Simulation summary

Ag5Cu3Ti in Imm2
functional: r²SCAN
density of states N(E) averaged over approximately EF ± 0.4 eV: 0.555 states/eV per atom
spin polarization around the Fermi energy: 30.97 %
highest spin moment of any atom: 1.203 Bohr magnetons

AlNb8 in Fmmm
functional: HSE12s
density of states N(E) averaged over approximately EF ± 0.4 eV: 0.878 states/eV per atom

Au4BaIn6 in P-6m2, point defect Ag_In (11-fold site), 1 out of 18
functional: HSE
density of states N(E) averaged over approximately EF ± 0.4 eV: 0.318 states/eV per atom

Al7Ta in Fm-3m
functional: optB88-vdW
density of states N(E) averaged over approximately EF ± 0.4 eV: 0.602 states/eV per atom

AgPd2Sc2 in P4/mbm, point defect V_Sc^0, cell size N_atoms = 30
functional: GGA-PBEsol
density of states N(E) averaged over approximately EF ± 0.4 eV: 0.575 states/eV per atom

AsC3Ti4 in P63/mmc, point defect B_C (site 1 of 2), 5.56% B substitution
functional: GGA-PBEsol
density of states N(E) averaged over approximately EF ± 0.4 eV: 0.359 states/eV per atom

In3Pt12Ti in P4/mmm, point defect V_In^0 (site 2 of 2), cell size N_atoms = 32
functional: r²SCAN
density of states N(E) averaged over approximately EF ± 0.4 eV: 0.669 states/eV per atom

ScNi2Cu4 in I4/mmm, Lu substituting for Sc, 1 in 4
functional: DFT-LDA
density of states N(E) averaged over approximately EF ± 0.4 eV: 0.664 states/eV per atom

Hf6ZrC3N4 in C2/m, neutral C vacancy (site 1 of 2), 42-atom cell
functional: r²SCAN
density of states N(E) averaged over approximately EF ± 0.4 eV: 0.221 states/eV per atom

Zr2O in P-3m1, neutral O interstitial, 27-atom cell
functional: GGA-PBEsol
density of states N(E) averaged over approximately EF ± 0.4 eV: 0.403 states/eV per atom

Au4Ga3Sn3 in P3m1, neutral Ga-on-Au antisite (site 2 of 4), 40-atom cell
functional: vdW-DF2
density of states N(E) averaged over approximately EF ± 0.4 eV: 0.356 states/eV per atom

C2Hf3N2Ti in P4/mmm
functional: GGA-PBEsol
density of states N(E) averaged over approximately EF ± 0.4 eV: 0.278 states/eV per atom